First-principles data

formula & space group & measured & functional & result \\
\hline
NaPbIn2I6 & R3 & - & r²SCAN+rVV10 & resistivity times mean free path along worst axis 156 ×10⁻¹⁶ Ω m² \\
Ta4CTe5 & C2/m & - & r2SCAN meta-GGA & electrons per atom (filled shells, Ta 5d) 4.0; band centre from the Fermi level (filled shells, Ta 5d) -3.29 eV; electrons per atom (filled shells, C 2p) 3.3; band centre from the Fermi level (filled shells, C 2p) -5.25 eV; electrons per atom (filled shells, Te 5s) 1.8; band centre from the Fermi level (filled shells, Te 5s) -11.70 eV \\
LaMg2Ga6 & P6/mmm & - & r2SCAN meta-GGA & resistivity times mean free path along worst axis 34.3 ×10⁻¹⁶ Ω m² \\
Cs2Cu3InF12 & C2/m & - & r2SCAN meta-GGA & volume 15.8 Å³ per atom \\
Mg5Pt4Ga & #123 & - & r2SCAN meta-GGA & formation energy -0.75 eV per atom \\
La3ZnIn2 & #123 & - & r2SCAN meta-GGA & volume 29.4 Å³ per atom \\
La2CdO2Se2 & #137 & band gap 3.3 eV (tetragonal, approximate) & r2SCAN meta-GGA & calculated least direct gap 2.57 eV \\
Ni2PdGa2 & #127 & - & r2SCAN meta-GGA & volume 12.8 Å³ per atom \\
TiV2Al & #216 & - & r2SCAN meta-GGA & calculated band gap 0.00 eV \\
Ti3V3N & Fd-3m & - & r2SCAN meta-GGA & absorption of a small sphere in water (400 to 700 nm) 12 μm²/μm³; absorption of a small sphere in water (700 to 1350 nm) 4.4 μm²/μm³ \\
SbH & #12 & - & r²SCAN+rVV10 & nearest neighbours (H–H) 0.75 Å; nearest neighbours (Sb–Sb) 2.86 Å \\
RbCdCl3 & #62 & - & r²SCAN+rVV10 & mean Bader charge (Rb) 0.86 e; mean Bader charge (Cd) 1.21 e; mean Bader charge (Cl) -0.69 e \\